We ran RPBE on the (001) surface of Co2Ni3P3 (space group I4/mmm) and found that its adsorption energy of H by RPBE is -0.46 eV, its adsorption energy of S by RPBE is -0.40 eV and its adsorption energy of H less that of S by RPBE is -0.06 eV.
We ran HSE06+D3 on AlSiTe₃ (space group R-3) and found that its net moment is 0.00 μB per atom.
We ran GW (G0W0@r2SCAN) on Ga15TiSn7IrO40 (space group P1) (start: r²SCAN) and found that its calculated band gap is 2.49 eV.
When Sr₂N (space group R-3m) is calculated with r2SCAN+rVV10, the density is 3.57 g/cm³, the energy above competing phases is -94 meV/atom, the cohesive energy is 3.62 eV/atom and the states at Fermi level is 0.29 per eV per atom. Experiment gives it a density of 3.547 g/cm³ (X-ray).
We ran r2SCAN+rVV10 on Cu₃KGe₄Si₃S₁₂ (space group P-43n) and found that its volume is 20.8 Å³ per atom.
When HfNiCa₂O₆ (space group P2₁/c) is calculated with HSE06, the calculated band gap is 2.62 eV.
When Hf₈C₅ (space group R-3m) is calculated with r2SCAN, the volume is 15.2 Å³ per atom.
We ran r2SCAN on Tl₂GeO₃ (space group P6₃/m) and found that its bulk modulus is 12 GPa.
We ran r2SCAN on NbNi4Pb (space group P4/nmm) and found that its density is 9.69 g/cm³, its cohesive energy is 4.79 eV/atom and its states at Fermi level is 0.384 per eV per atom.
When Pt2Ta4N3 (space group P63/mmc) (rich: N) is calculated with PBEsol, the surface energy of the lowest termination of the easiest face at the N-rich limit is 1.60 J/m² and the work function of the lowest termination of the easiest face at the N-rich limit is 4.58 eV.
We ran RPBE on Pt₂Si (space group I4/mmm) (slab: large) (remark: −1.22 eV on another face) and found that its adsorption energy of OH by RPBE is -0.16 eV.
When Hf₂Ge₃Si (space group Amm2) is calculated with r2SCAN, the bulk modulus is 125 GPa.
When Zn16PdSn15O48 (space group R3) is calculated with r2SCANh, the net moment is 0.00 μB per atom.
When HfPbO₃ (space group Pbam) is calculated with r2SCAN, the density is 10.24 g/cm³ and the cohesive energy is 6.31 eV/atom.
We ran r2SCAN on monoclinic MoY₂O₆ and found that its bulk modulus is 126 GPa.
We ran r2SCAN on WBi₂O₆ (space group P2₁2₁2₁) and found that its bulk modulus is 56 GPa.